Simulation summary

Al3Sc (scandium trialuminide) (Pm-3m, No. 221), Ti in solid solution, rich conditions defined by equilibrium with the elemental solids or by vacancy formation energies falling to zero, other intermetallic or compound phases disregarded by r2SCAN (remark: this method missed its lab check; this route is in doubt) → equilibrium activation energy for diffusion by the Al vacancy mechanism, relative to its most stable site (Al-rich limit) 4.86 eV, equilibrium Ea for Al-vacancy-assisted diffusion from the ground-state site, Sc-rich 2.03 eV
TiAl3 (titanium trialuminide) (I4/mmm, No. 139), Co in solid solution, rich conditions defined by equilibrium with the elemental solids or by vacancy formation energies falling to zero, other intermetallic or compound phases disregarded by r2SCAN (remark: this method missed its lab check; this route is in doubt) → equilibrium Ea for Al-vacancy-assisted diffusion from the ground-state site, Ti-rich 2.98 eV, equilibrium activation energy for diffusion by the Al vacancy mechanism, relative to its most stable site (Al-rich limit) 4.73 eV